{"compound": "Rh(100) contact to monolayer MoTe₂", "method": "r2SCAN+rVV10 with HSE06 band edges", "remark": "this method failed a lab check: a barrier's change between two contacts, against spectra", "n-type Schottky barrier height [eV]": 0.804, "p-type Schottky barrier height [eV]": 0.572}
{"compound": "platinum substitution for zirconium at the ZrB₂(0001)/GaN(0001) interface", "system": "2.85×10¹⁴ per cm²", "method": "r²SCAN", "remark": "a lone dopant may differ; an idealized interface; this method failed its lab check on Si and Ge", "relative energy when substituting for Zr in the first ZrB₂ atomic layer (main interface site = 0) [eV]": 0.00, "energy change on moving the impurity from the main interface site to the Zr site in the bulk of ZrB₂ [eV]": 2.82}
{"compound": "InAlP (In fraction 0.625)/InGaP (In fraction 0.6875) heterojunction grown on In₀.₆₈₇₅Ga₀.₃₁₂₅P(001)", "method": "HSE06 with spin–orbit coupling", "ΔE_c (In₀.₆₈₇₅Ga₀.₃₁₂₅P relative to In₀.₆₂₅Al₀.₃₇₅P) [eV]": -0.405, "ΔE_v (In₀.₆₂₅Al₀.₃₇₅P relative to In₀.₆₈₇₅Ga₀.₃₁₂₅P) [eV]": -0.175, "computed bandgap of In₀.₆₂₅Al₀.₃₇₅P [eV]": 2.213, "computed bandgap of In₀.₆₈₇₅Ga₀.₃₁₂₅P [eV]": 1.632}
{"compound": "a-Al₂O₃ with a Pb₃Ti metal gate", "method": "r²SCAN", "remark": "a learned potential made the glass; this method failed a lab check: effective work function on HfO₂", "WF_eff [eV]": 3.926}
{"compound": "SrIn₂O₄(100)/Al₄C₃(0001) junction", "method": "r2SCAN+rVV10 with HSE06 band edges", "ΔE_v (SrIn₂O₄ relative to Al₄C₃) [eV]": -2.02, "ΔE_c (SrIn₂O₄ relative to Al₄C₃) [eV]": -0.68}
{"compound": "BaTiO₃/NaNbO₃ heterojunction grown on KTaO₃(001)", "method": "a dielectric-dependent hybrid with spin–orbit coupling", "ΔE_v (BaTiO₃ relative to NaNbO₃) [eV]": 0.075, "computed bandgap of BaTiO₃ [eV]": 3.197, "computed bandgap of NaNbO₃ [eV]": 3.147}
{"compound": "Pd(001) coating on Pt₂Si(101) (ThH2 structure)", "method": "r2SCAN+rVV10", "work of separation [J/m^2]": 3.16, "W_ad (capped at 2γ_metal) [J/m^2]": 3.16, "Young's contact angle [deg]": 60, "equilibrium interface separation d_eq [Å]": 1.45}
{"compound": "GaP(100)/tetragonal HfO₂(001) interface", "method": "r2SCAN+rVV10", "work of separation [J/m^2]": 0.55, "minimum atom–atom distance between film and substrate [Å]": 1.95, "potential step due to the interface dipole [eV]": 0.48}
{"compound": "ZrGe/InP(110) contact", "method": "r2SCAN with HSE06 band edges", "remark": "this method failed its lab check", "n-type Schottky barrier height [eV]": 0.30, "p-type Schottky barrier height [eV]": 1.03}
{"compound": "Bi/CdSe(10-10) contact", "method": "r²SCAN", "specific interface energy γ_i [J/m^2]": 0.55}
{"compound": "NiSi(001)/Y₂MoO₆(110) stack", "method": "r2SCAN+rVV10 with HSE06 band edges", "remark": "this method failed a lab check: a barrier's change between two metals on one substrate", "n-type Schottky barrier height [eV]": 0.31, "p-type Schottky barrier height [eV]": 3.02}
{"compound": "InGaSb₂(001) [zincblende (100)]/tetragonal BaTiO₃(100) interface", "method": "r2SCAN+rVV10", "work of separation [J/m^2]": 0.71, "minimum atom–atom distance between film and substrate [Å]": 2.24, "potential step due to the interface dipole [eV]": 0.28}
{"compound": "Al(001) coating on Al-terminated V₂AlC(0001) (211 MAX structure)", "method": "r2SCAN+rVV10", "equilibrium interface separation d_eq [Å]": 2.25}
{"compound": "a-B₀.₉Al₀.₁O₁.₅/monolayer MoS₂ gate stack", "method": "r2SCAN with hybrid band edges", "remark": "a learned potential made the glass; this method failed its lab check", "electron barrier height [eV]": 3.479, "hole barrier height [eV]": 4.465}
{"compound": "Pd(111) coating on TiO2-terminated SrTiO₃(001) (cubic perovskite structure)", "method": "r2SCAN+rVV10", "remark": "this method failed a lab check: a work of adhesion's change between two substrates", "work of separation [J/m^2]": 1.35, "W_ad (capped at 2γ_metal) [J/m^2]": 1.35, "Young's contact angle [deg]": 107}
{"compound": "a-Al₂O₃ with a crystalline HfTiN₂ metal gate, with 4.5 interfacial O atoms per nm²", "method": "r²SCAN", "remark": "a learned potential made the glass; this method failed its lab check", "WF_eff [eV]": 4.754}
{"compound": "Ir₂Si/Si(110) contact, with Pt segregated at the interface", "method": "r²SCAN", "specific interface energy γ_i [J/m^2]": -0.56}
{"compound": "YTe/6H-SiC(000-1) contact", "method": "r²SCAN", "specific interface energy γ_i [J/m^2]": 1.38}
{"compound": "Sn on AlGaAs2(110)", "method": "r²SCAN", "specific interface energy γ_i [J/m^2]": 0.59}
{"compound": "Ti₅Si₄(001)/ThNiSn(100) stack", "method": "r2SCAN+rVV10 with HSE06 band edges", "remark": "this method failed a lab check: a barrier's change between two metals on one substrate", "n-type Schottky barrier height [eV]": 0.10, "p-type Schottky barrier height [eV]": 0.14}
{"compound": "CaSO₄(100)/HfPdSn(110) interface", "method": "r2SCAN+rVV10", "work of separation [J/m^2]": 1.17, "minimum atom–atom distance between film and substrate [Å]": 2.15, "potential step due to the interface dipole [eV]": -0.60}
{"compound": "MoGe₂(001)/BaCO₃(001) interface", "method": "r2SCAN+rVV10", "minimum atom–atom distance between film and substrate [Å]": 2.17, "potential step due to the interface dipole [eV]": 3.44}
{"compound": "amorphous Sc0.9Hf0.1O1.55 on Si", "method": "dielectric-dependent PBE0", "remark": "a learned potential made the glass; this method failed its lab check", "computed E_g of the dielectric [eV]": 5.847}
{"compound": "a-Lu₂Zr₂O₇/GaN gate stack", "method": "r²SCAN", "remark": "a learned potential made the glass", "ρ (insulator) [g/cm^3]": 7.230, "optical permittivity of the dielectric": 4.061}
{"compound": "Pb(001) coating on Ca-terminated CaZrO₃(010) (orthorhombic perovskite structure)", "method": "r2SCAN+rVV10", "remark": "this method failed a lab check: a work of adhesion's change between two substrates", "work of separation [J/m^2]": 0.55, "W_ad (capped at 2γ_metal) [J/m^2]": 0.55, "Young's contact angle [deg]": 80}
{"compound": "Ni₃Si/Si(110) contact, with P segregated at the interface", "method": "r²SCAN", "specific interface energy γ_i [J/m^2]": 0.47}
{"compound": "Rh(111) coating on GeO₂(101) (rutile structure)", "method": "r2SCAN+rVV10", "remark": "this method failed a lab check: a work of adhesion's change between two substrates", "work of separation [J/m^2]": 1.73, "W_ad (capped at 2γ_metal) [J/m^2]": 1.73, "Young's contact angle [deg]": 111}
{"compound": "Pt₅Se₄(001)/Te₃SeO₈(001) stack", "method": "r2SCAN+rVV10 with HSE06 band edges", "remark": "this method failed a lab check: a barrier's change between two metals on one substrate", "n-type Schottky barrier height [eV]": 1.88, "p-type Schottky barrier height [eV]": 2.04}
{"compound": "Sn(101) contact to monolayer MoSe₂", "method": "r2SCAN+rVV10", "unrelaxed interfacial cleavage energy [J/m^2]": 0.389, "interfacial separation d_int [Å]": 3.088, "contact work function [eV]": 4.361, "vacuum-level shift ΔE_vac upon sheet adsorption [eV]": 0.237}
{"compound": "SrGd₂O₄(001)/Ba₂HfS₄(001) interface", "method": "r2SCAN+rVV10", "work of separation [J/m^2]": 0.78, "minimum atom–atom distance between film and substrate [Å]": 2.63, "potential step due to the interface dipole [eV]": -0.07}
{"compound": "S_Si at the NiSi(100)/Si(111) interface", "system": "1.3×10¹⁴ per cm²", "method": "HSE", "remark": "an idealized interface; the same calculation in r2SCAN failed its lab check", "n-type SBH modulation by the interfacial dopant, relative to the undoped contact [eV]": -0.07}
{"compound": "Cu₂CdSiTe₄(110)/CsGeI₃(11-20) junction", "method": "r2SCAN+rVV10 with HSE06 band edges", "ΔE_v (Cu₂CdSiTe₄ relative to CsGeI₃) [eV]": -0.18, "ΔE_c (Cu₂CdSiTe₄ relative to CsGeI₃) [eV]": -0.10}